r2SCAN meta-GGA run on HfLa2SrO6 [R3, rhombohedral] finished: average electron effective mass = 0.70 m_e
r2SCAN meta-GGA run on SrNi4Ge2 [I4/mcm] finished: principal EFG component V_zz at the Sr site = 13.3 ×10²¹ V/m², η_Q(Sr) = 0.00, magnitude of the Sr quadrupole coupling constant = 98.2 MHz, highest pure quadrupole resonance frequency of strontium = 16.4 MHz, principal EFG component V_zz at the Ni site = -2.09 ×10²¹ V/m², η_Q(Ni) = 0.45
r2SCAN meta-GGA run on BaCa2LaRh [P4/mmm] finished: local magnetic moment on Ba = 0.12 μ_B, local magnetic moment on Rh = 0.07 μ_B
r2SCAN meta-GGA run on PtIrMnTa [Pmmm, orthorhombic] finished: maximum ρλ over the transport axes = 13.5 ×10⁻¹⁶ Ω m², spin polarisation of the current = -65 %